Computed values

With DFT-r2SCAN, we obtain for a Si_O center in cubic lanthana [Ia-3] (remark: this charge state isn't settled) a Bader charge on Si for defect charge state q = +6 of 3.28 e, a Bader charge on Si for defect charge state q = +5 of 3.28 e, a Bader charge on Si for defect charge state q = +4 of 1.88 e, a Bader charge on Si for defect charge state q = +3 of 1.86 e, a Bader charge on Si for defect charge state q = 0 of -0.66 e and a Bader charge on Si for defect charge state q = -2 of -1.69 e.
With DFT-r2SCAN, we obtain for Si on O's site in tetragonal BaTiO3 [P4mm] (on the 1b site with 2 Ti neighbours at a mean 2.05 Å) (remark: the perfect host is probably unstable at 0 K) a Bader charge on Si for defect charge state q = +6 of 3.25 e.